DFT-r2SCAN run on Zr4TaWTc4C5 (1 0 0) surface (P4mm) finished: surface energy = 2.03 J/m2